Mg2NbPt3 (P4/mmm) | DFT-r2SCAN | quadrupole coupling size (Nb) 0.811 MHz | highest NQR line (Nb) 0.135 MHz
Sr-Ir-Sn compound SrIrSn2 (Cmcm) | DFT-r2SCAN | quadrupole coupling size (Ir) 193 MHz | highest NQR line (Ir) 96.8 MHz
yttrium gold selenide (YAuSe2) (Pc), 197Au Mössbauer spectroscopy | DFT-r2SCAN | quadrupole splitting (Au) -3.10 mm/s | field gradient Vzz (Au) -26.9 ×10²¹ V/m² | field gradient's asymmetry (Au) 0.73
Tl2HgAuCl6 (C2/m) | r²SCAN+rVV10 | field gradient Vzz (Au) 9.77 ×10²¹ V/m² | field gradient's asymmetry (Au) 0.08 | quadrupole coupling size (Au) 129 MHz | highest NQR line (Au) 64.7 MHz
sodium strontium chromium oxide (NaSrCrO4) (P2_1/m) | r²SCAN+U shifted to the HSE06 gap | onset of direct absorption at 10 per μm 4.95 eV
neodymium osmium silicide (NdOs2Si2) (I4/mmm), 189Os Mössbauer spectroscopy | DFT-r2SCAN | isomer shift against a source of ¹⁸⁹Ir (Os) 0.17 mm/s | quadrupole coupling (Os) 13.31 mm/s | field gradient Vzz (Os) 18.7 ×10²¹ V/m² | field gradient's asymmetry (Os) 0.00
BaCu (R-3m) | r²SCAN+rVV10 | states at Fermi level 0.59 per eV per atom | unenhanced Sommerfeld coefficient 2.78 mJ/(mol K²)
GdTaO4 (P2/c) | r²SCAN + spin-orbit coupling | orbital moments (spins along b, Gd) 0.015 μB | orbital moments (spins along [1 0 0.07], Gd) 0.014 μB
Cu2CdGeTe2S2 (C2), N_Te defect | DD-RSH-CAM | transition level above valence band (0/-1) 0.56 eV | transition level below conduction band (0/-1) 0.79 eV
Co-Ni-Pt compound CoNi9Pt2 (P4/mmm) | DFT-r2SCAN | field gradient Vzz (Pt) 0.19 ×10²¹ V/m² | field gradient's asymmetry (Pt) 0.00
barium antimonide (Ba5Sb) (P4/mmm) | DFT-r2SCAN | nearest neighbours (Ba–Ba) 3.55 Å | nearest neighbours (Ba–Sb) 3.57 Å
R3m RbIO3 (11-20) on top of I-42d CdSnAs2 (101) | r²SCAN+rVV10 with HSE06 band edges | valence offset (film less substrate) -2.41 eV | conduction offset (film less substrate) 1.00 eV
Cu(NO3)2 (cupric nitrate) (P-1) | r²SCAN+rVV10 | rms displacement at 298 K (O, a) 0.102 Å | rms displacement at 298 K (O, b) 0.112 Å | rms displacement at 298 K (O, c) 0.138 Å
gallium iridium sulfide (GaIrS) (Pmn2_1) | DFT-r2SCAN | field gradient Vzz (Ir) 31.1 ×10²¹ V/m² | field gradient's asymmetry (Ir) 0.59
barium indium gallium selenide (Ba2InGaSe5) (Cmc2_1) | r²SCAN+rVV10 | rms displacement at 298 K (Ba, a) 0.094 Å | rms displacement at 298 K (Ba, b) 0.126 Å | rms displacement at 298 K (Ba, c) 0.120 Å | rms displacement at 298 K (In, a) 0.100 Å | rms displacement at 298 K (In, b) 0.156 Å | rms displacement at 298 K (In, c) 0.119 Å
calcium platinum antimonide (CaPtSb) (Pnma) | DFT-r2SCAN | field gradient Vzz (Pt) 11.8 ×10²¹ V/m² | field gradient's asymmetry (Pt) 0.15
scandium cobalt palladium carbide (Sc2CoPdC) (P4/mmm) | r²SCAN + spin-orbit coupling | orbital moments (spins along a, Co) 0.042 μB
Nb12IrAu3 (Pmmm), 193Ir Mössbauer spectrum | DFT-r2SCAN | quadrupole splitting (Ir) -0.23 mm/s | field gradient Vzz (Ir) -1.52 ×10²¹ V/m² | field gradient's asymmetry (Ir) 0.01
glassy Hf–Si–O (16.7 at.% Hf, 16.7 at.% Si and 66.7 at.% O), Ag_i defect | DFT-HSE06 (remark: this method failed its lab check; a learned potential made the glass; the carrier often lies away from the defect) | standard deviation over sites of the transition level above valence band (+2/+1) 0.37 eV
Ag-Au-Zn compound AgAuZn6 (R-3) | DFT-r2SCAN | field gradient Vzz (Au) 15.1 ×10²¹ V/m² | field gradient's asymmetry (Au) 0.01 | quadrupole coupling size (Au) 200 MHz | highest NQR line (Au) 100 MHz
Cs2N2F (C2/m) | r²SCAN+rVV10 | energy of formation -1.32 eV/atom
bismuth manganese oxide (Bi12MnO20) (C2) | r²SCAN+U | rms displacement along one axis at 298 K (Bi) 0.096 Å | rms displacement along one axis at 298 K (Mn) 0.087 Å | rms displacement along one axis at 298 K (O) 0.115 Å
lanthanum bismuth oxide (La3BiO3) (C2/m) | GW (G0W0 from r²SCAN) | calculated band gap 1.34 eV
lithium manganese iridium oxide (Li2MnIrO6) (C2), 193Ir Mössbauer spectroscopy | DFT-r2SCAN | quadrupole splitting (Ir) 1.12 mm/s | field gradient Vzz (Ir) 7.10 ×10²¹ V/m² | field gradient's asymmetry (Ir) 0.39